Simulation summary

Sc2S2Se (R-3m); LDA; hole mass (harmonic mean over directions) 0.348 m_e; shear modulus (Hill average) 22.16 GPa; Young's modulus (Hill average) 56.06 GPa; elastic constant C11 118.2 GPa; elastic constant C12 30.77 GPa
Hg₃SSe₂ (C2/c); r²SCAN; hole mass (harmonic mean over directions) 0.696 m_e
MgCd2Zn3S6 (Cm); PBEsol; hole mass (harmonic mean over directions) 0.430 m_e; shear modulus (Hill average) 23.89 GPa; Young's modulus (Hill average) 64.08 GPa; Poisson's ratio (Hill average) 0.341; longitudinal speed of sound in a polycrystal 4.912 km/s
AuClRb₂ (Fm3̄m); EV93; hole mass (harmonic mean over directions) 1.591 m_e
Al₂CdSeTe₃ (P1); r²SCAN; hole mass (harmonic mean over directions) 0.756 m_e
ordered Ba₀.₂₅Ca₀.₇₅O (P6₃/mmc); r²SCAN; hole mass (harmonic mean over directions) 0.734 m_e
Au2ZnSnS3Se (P1); r2SCAN+SOC (remark: doubtful); hole mass (harmonic mean over directions) 1.233 m_e
Ge₂Si₃Sn (Imm2); TASK; hole mass (harmonic mean over directions) 0.145 m_e
ordered SrS₀.₂₅Se₀.₇₅ (Pmmm); r²SCAN; hole mass (harmonic mean over directions) 0.494 m_e
ordered ZnS₀.₅Se₀.₂₅Te₀.₂₅ (Pm); r2SCAN+D3(BJ); hole mass (harmonic mean over directions) 0.355 m_e
AgAl₂CuTe₄ (I4̄2m); optB88-vdW; hole mass (harmonic mean over directions) 0.198 m_e
CdHg₅S₄Se₂ (P1); HSE06+D3(BJ); hole mass (harmonic mean over directions) 0.748 m_e